Simulation summary

When Y3O2F5 (Pnma, #62) is calculated with r2SCAN meta-GGA, the Y 4d electron count per atom (filled states) is 1.0, the barycentre of the filled part of the Y 4d band referenced to the valence band edge E_v is -2.87 eV, the O 2p electron count per atom (filled states) is 4.9, the barycentre of the filled part of the O 2p band referenced to the valence band edge E_v is -0.96 eV, the F 2p electron count per atom (filled states) is 5.6 and the barycentre of the filled part of the F 2p band referenced to the valence band edge E_v is -3.53 eV.